DFT results

r2SCAN+rVV10 predicts that a surface N atom (bonded to 3 Al, and to Si of the adsorbate; 0.2 Å above the adsorbate-free surface's top heavy atom) beside reacted SiMe3(NMe2) (split into C4H12NSi (on Al and N) and CH3 (on Al)) on clean AlN(10-10) surface (coverage = 1.08/nm2) (remark: other products may be lower) has a N-Al bond length (min) of 1.95 angstrom, a longest N-Al bond distance of 2.00 angstrom and a distance from surface N to the bonded Si atom of the adsorbate of 1.75 angstrom.